1. trigonal W2Nb (P-3m1, No. 164), (10-10)-oriented surface, slab thickness = 15.6 Å: rVV10 (remark: doubtful: it includes the strain energy of another functional's geometry) surface energy per unit area 3.55 J/m^2
2. t-HfO2, (100)-oriented surface, slab thickness = 7.1 Å: revPBE (remark: doubtful: it includes the strain energy of another functional's geometry) surface energy per unit area 0.85 J/m^2
3. thortveitite-type Mg2As2O7, (110)-oriented surface, slab thickness = 15.5 Å: r2SCAN (remark: doubtful: it includes the strain energy of another functional's geometry) surface energy per unit area 0.66 J/m^2
4. anatase-type ZrO2, (110)-oriented surface, slab thickness = 7.1 Å: PW91 (remark: doubtful: it includes the strain energy of another functional's geometry) surface energy per unit area 1.54 J/m^2 [measured: ZrO2 (monoclinic, P21/c): mean surface energy = 3.4 J/m² (surface enthalpy, anhydrous surface, averaged over facets, calorimetry on nanoparticles)]
5. argutite (GeO2), (100)-oriented surface, slab thickness = 9.0 Å: PBE surface energy per unit area 0.82 J/m^2
6. rock-salt ZrC (Fm-3m, No. 225), (001)-oriented surface, slab thickness = 14.1 Å: PBEsol (remark: doubtful: it includes the strain energy of another functional's geometry) surface energy per unit area 1.82 J/m^2 [measured: ZrC (Fm-3m): mean surface energy = 0.9 J/m²]
7. sudburyite (PdSb), (10-10)-oriented surface, slab thickness = 10.7 Å: PBE surface energy per unit area 0.67 J/m^2
8. trigonal InScYN3 (P3m1, No. 156), (11-20)-oriented surface, slab thickness = 8.4 Å: PET-OMAD-S+D3(BJ) (machine-learned potential) surface energy per unit area 2.75 J/m^2
9. trigonal Mo2MnMgN4 (P-3m1, No. 164), (11-20)-oriented surface, slab thickness = 4.3 Å: SevenNet-l3i5 (machine-learned potential) surface energy per unit area 1.80 J/m^2
10. monoclinic NbTaP4 (Cm, No. 8), (010)-oriented surface, slab thickness = 8.1 Å: PET-OMat-S (machine-learned potential) surface energy per unit area 1.69 J/m^2
11. trigonal In3AsSb2 (P-3m1, No. 164), (10-10)-oriented surface, slab thickness = 3.5 Å: MACE-MPA-0 (machine-learned potential) surface energy per unit area 0.33 J/m^2
12. B2 NiAl (Pm-3m), (110) surface, 16.4 Å film: r2SCAN (remark: doubtful: it includes the strain energy of another functional's geometry) surface energy per unit area 1.82 J/m^2
13. tr6-CaSi2, (11-20)-oriented surface, slab thickness = 9.7 Å: PET-OMat-S (machine-learned potential) surface energy per unit area 0.91 J/m^2
14. trigonal AlInAs2 (P-3m1, No. 164), (10-10)-oriented surface, slab thickness = 13.3 Å: LDA (remark: doubtful: it includes the strain energy of another functional's geometry) surface energy per unit area 0.80 J/m^2
15. Hf3Sb (P63/mmc), (0001) surface, 7.7 Å film: PET-MAD-S 1.6 (machine-learned potential) surface energy per unit area 1.57 J/m^2
16. rhombohedral ZnGeN2 (R-3m, No. 166), (10-10)-oriented surface, slab thickness = 5.2 Å: PET-OMAD-S (machine-learned potential) surface energy per unit area 1.42 J/m^2
17. tetragonal ZnYNaN2 (I4mm, No. 107), (100)-oriented surface, slab thickness = 3.5 Å: PET-OMAD-S (machine-learned potential) surface energy per unit area 0.82 J/m^2
18. cubic Sn (Fm-3m, No. 225), (111)-oriented surface, slab thickness = 8.4 Å: PBEsol surface energy per unit area 0.41 J/m^2 [measured: Sn (I41/amd): mean surface energy = 0.68 J/m² (polycrystal)]
19. face-centered cubic Ru, (001)-oriented surface, slab thickness = 13.2 Å: PET-OMat-S (machine-learned potential) surface energy per unit area 2.97 J/m^2
20. NaBiSe2 (Fd-3m), (001) surface, 15.1 Å film: PBEsol (remark: doubtful: it includes the strain energy of another functional's geometry) surface energy per unit area 0.28 J/m^2
21. monoclinic GaScY2N4 (Cm, No. 8), (010)-oriented surface, slab thickness = 8.1 Å: rev-vdW-DF2 (remark: doubtful: it includes the strain energy of another functional's geometry) surface energy per unit area 2.32 J/m^2
22. rhombohedral GaInAsSb (R3m, No. 160), (11-20)-oriented surface, slab thickness = 8.5 Å: LDA surface energy per unit area 0.46 J/m^2
23. L10 PtNi (P4/mmm, No. 123), (110)-oriented surface, slab thickness = 3.8 Å: EAM (force field) surface energy per unit area 2.57 J/m^2
24. MgIn (P4/mmm), (110) surface, 18.3 Å film: PBE (remark: doubtful: it includes the strain energy of another functional's geometry) surface energy per unit area 0.53 J/m^2